Calculated properties

When the initial uptake of methoxo(methyl)bis(methylcyclopentadienyl)hafnium after the inhibitor aniline (100 Pa; a layer with a one-molecule gap in each cell wherever it stays) on bare W(110) versus amorphous SiO2 with 4.1 OH per nm² (precursor at 10 Pa) is calculated with transition-state theory on r2SCAN+rVV10 (no better than guessing on published processes) (remark: this method missed its lab check on sticking probabilities; first steps on ideal surfaces, not a film's selectivity; one patch of a glass that a learned potential made; the reference surface relaxed to a lower form; the slab has a lower form; this approach missed its lab check on selectivity; uptake on W(110) is rough), the log10 of the uptake rate on W(110) over that on SiO2 (150 °C) is 0.1.